When Li adatom on a free-standing 1H-WSe2 monolayer with a nearest-neighbour Se divacancy in the top layer is calculated with r2SCAN+rVV10 (remark: this method missed its lab check), the binding energy (at its deepest site, against the free atom, positive if bound) is 2.42 eV, the energy relative to the free atom (at the transition state for passing through) is 1.53 eV, the energy relative to bulk Li (at its deepest site) is -0.80 eV, the energy relative to bulk Li (at the transition state for passing through) is 3.15 eV, the energy relative to an adatom on the pristine sheet (at its deepest site) is -1.22 eV and the energy relative to an adatom on the pristine sheet (at the transition state for passing through) is 2.73 eV.

When interstitial N diffusion in AuAl2 (space group Fm-3m) is calculated with PBEsol on rescaled r2SCAN geometries (remark: not checked against measurements), the migration barrier for diffusion in three dimensions (without zero-point energy) is 0.36 eV and the migration barrier for diffusion in three dimensions (with zero-point energy from r2SCAN) is 0.34 eV.

We ran PBE0-D3(BJ)//ωB97X-D3(BJ) on the gas-phase dissociative electron attachment e⁻ + SiF2(SMe) → SiF(SMe) + F⁻ (remark: not checked against measurements) and found that its thermochemical threshold energy at 0 K is 1.40 eV.

We ran HSE06-D3(BJ)//r2SCAN+rVV10 on the etch step (*NH)3SiF + HF(g) → (*NH)2SiF2 + *NH2 (HF breaking the Si-N back bond; NH in place of three of the site's O neighbours) on α-cristobalite SiO2(101) with 4.9 single silanols per nm² (1.63 nm² cell) (remark: not checked against measurements) and found that its adsorption energy before reaction (negative if bound) is -0.63 eV, its reaction energy (from the separated reactants to the product) is -0.43 eV and its reaction energy (from the separated reactants to the product, at the best site found) is -0.58 eV.

We ran PBEsol + Landauer transport on a contact between two (110) faces of MoSi2 in the C11b structure separated by 2.8 fluorine atoms per square nanometre (bottom-to-top order, close-packed directions parallel) (remark: the same calculation in r2SCAN missed its lab check on sharp joins of pure metals; an idealized interface; sensitive to the cell, as the crystal has few channels) and found that its specific resistance is 28.9 fΩ m², its mean electron reflection probability is 77.8 % and its Landauer conductance per area is 0.02692 ×10¹⁵ S/m².

When the gas-phase dissociation HfCl4(py)⁺ → HfCl4 + pyridine⁺ (py: pyridine) is calculated with ωB97M-V//ωB97X-D3(BJ) (remark: not checked against measurements), the dissociation energy at 0 K is 0.61 eV.

We ran HSE06 on r2SCAN geometries on an In atom (bonded to 6 O; 2.24 Å from the defect) at interstitial H (charge -1; as a hydroxyl; nearest metals In at 2.2 Å, Zn at 2.4 Å, Zn at 2.5 Å, In at 2.5 Å and In at 2.9 Å) in a-In–Ga–Zn–O with cation ratio In:Ga:Zn = 5:1:6 (remark: such values missed their lab check, which had only other elements; a learned potential made the glass; metals trap two of the electrons, and in HSE06 such forms are almost never as stable as charge +1; includes a lasting rearrangement of the glass) and found that its quadrupole coupling C_Q of ¹¹⁵In is 157 MHz.

When interstitial H in amorphous In-Ga-Zn oxide (In:Ga:Zn = 1:1:2) (mean over sites) is calculated with HISS + transition-state theory with r2SCAN prefactors (remark: a learned potential made the glass; not checked against measurements), the log10 of the lowest-barrier hop's rate per second (charge +1, the proton moves to another O, at 100 °C) is 3.4, the log10 of the lowest-barrier hop's rate per second (charge +1, the proton moves to another O, at 250 °C) is 6.2 and the log10 of the lowest-barrier hop's rate per second (charge +1, the proton moves to another O, at 400 °C) is 7.6.